Simulation summary

When NiSi thermal ALD on Ni/Si-terminated NiSi(111) using Ni(allyl)Cp followed by SiH3CH3 (doses: 10 Pa for 2 s then 100 Pa for 10 s, with 5 s purges) is calculated with a mean-field microkinetic model on RPBE//rev-vdW-DF2 (worse than guessing on published processes) (remark: this model missed its lab check; the model has no sink for the precursor's carbon, so any that stays limits growth; no growth of NiSi, with solid C favoured; that may be false, as this functional puts deposition too far uphill), the net number of Ni atoms deposited per unit area per cycle at 200 °C is 0.00 atoms/nm² and the net number of Si atoms deposited per unit area per cycle at 200 °C is 0.00 atoms/nm².